compound	symmetry	theory	calculated least direct gap [eV]	density [g/cm³]	energy above competing phases [meV/atom]	expt.
alpha-NaAlO$_{2}$	#166	PBE0	7.58	3.62	45	density 3.61 g/cm³ (α-NaFeO2 type, high-pressure form, synthesised at 110 kbar and 900 C)